[r2SCAN molecular dynamics] Br-terminated Si(100)-(2×1) (one Br per dimer atom), recoil ejection of Si from the surface, Si kicked along the outward surface normal with 17.93 eV, bonded by 4 Si-Si bonds, 3.31 Å beneath the topmost atom, 1.18 nm² supercell, T = 0 K, single trajectory: increase in potential energy at t = 44.91 fs = 9.54 eV, increase in potential energy at t = 55.17 fs = 8.38 eV, increase in potential energy at t = 65.16 fs = 9.30 eV, increase in potential energy at t = 75.88 fs = 10.94 eV, increase in potential energy at t = 87.8 fs = 12.37 eV, increase in potential energy at t = 100.85 fs = 12.90 eV
[r2SCAN molecular dynamics] HfO2(-111) in its monoclinic phase, terminated by 2.3 terminal and 2.3 bridging OH per square nanometre, with OH then replaced by F at a density of 3.1 per square nanometre, recoil ejection of F from the surface, single trajectory, F bonded to 2 Hf atoms of the slab and 1.11 Å lower than the highest atom, given 8.337 eV of kinetic energy along the outward normal, 1.31 nm² supercell, T = 0 K (remark: the fragment may still share charge with the slab where its flight was stopped): increase in potential energy at t = 5.99 fs = 1.14 eV, increase in potential energy at t = 12.68 fs = 2.93 eV, increase in potential energy at t = 19.1 fs = 4.10 eV, increase in potential energy at t = 27.88 fs = 5.11 eV, increase in potential energy at t = 36.88 fs = 5.76 eV, increase in potential energy at t = 47.38 fs = 6.13 eV
[r2SCAN molecular dynamics] (110) surface of molybdenum, initially bare, with 4.8 nitrogen atoms added per square nanometer, recoil ejection of Mo from the surface, outward normal kick of 10.45 eV, Mo site with 10 Mo-Mo and 2 Mo-N bonds to the surface, 0.94 Å down from the uppermost atom, 0.84 nm² surface cell at 0 K, one trajectory: increase in potential energy at t = 109.38 fs = 7.35 eV, increase in potential energy at t = 140.26 fs = 8.45 eV, increase in potential energy at t = 182.36 fs = 8.66 eV, increase in potential energy at t = 241.31 fs = 8.43 eV
[r2SCAN molecular dynamics] CH3-functionalized amorphous SiO2 (4.1 Si-CH3 per nm²), one impact of a neutral 35 eV Ar atom, normal incidence, aimed at a point 0.1 Å from the middle of the widest gap between the top atoms, trajectory passing 1.83 Å from an O atom 1.7 Å below the top and 1.53 Å from an O atom 2.5 Å below the top, slab at 0 K, depth measured down from the host's highest atom, negative above it (remark: the total energy wasn't well conserved; one trajectory, not a mean; a learned potential made the glass): increase in potential energy at t = 1 fs = -0.03 eV, increase in potential energy at t = 6 fs = 0.03 eV, increase in potential energy at t = 11 fs = 0.33 eV, increase in potential energy at t = 16 fs = 1.21 eV, increase in potential energy at t = 21.1 fs = 3.13 eV, increase in potential energy at t = 26.3 fs = 5.86 eV